Calculated properties

crystal & space group & system & functional & remark & substitution energy [eV] \\
\hline
InAl3P3As & P1 & Ge substituting for Al (site 2 of 3), 1 in 12 & r2SCAN+D3(BJ)-ATM & doubtful: it includes the strain energy of another functional's geometry & 2.3 \\